Calculated properties

PBEsol on HSE06 geometries run on baddeleyite-type HfO₂, substitutional Sc impurity at the Hf site complexed with a substitutional Nb impurity at the Hf site (ScHf–NbHf), charge +1, spin 1/2, about C1 symmetry, nucleus: O with 2 Hf at 2.04 Å and 1 Sc at 2.13 Å, 2.71 Å from the atom with the most spin finished: ¹⁷O isotropic hyperfine coupling constant = -5.74 MHz, ¹⁷O dipolar hyperfine coupling T (A∥ = a_iso + 2T) = -13.9 MHz, ¹⁷O quadrupole coupling constant = 1.26 MHz, N↑ − N↓ in the atom's Voronoi cell = 0.090 electrons